Simulation summary

Q: What does HSE06 give for Ag2CdGeSe4 [I-4, No. 82]?
A: The formation energy is -0.42 eV/atom.

Task: estimate the r2SCAN+rVV10 result for Ag2HgGeTe4 [I-4, No. 82].
Answer: formation energy -0.09 eV/atom

Q: What does r2SCAN give for Zr2InC MAX phase?
A: The formation energy is -0.83 eV/atom.

Q: What does r2SCAN give for SrNiSn2 [Cmcm]?
A: The formation energy is -0.52 eV/atom.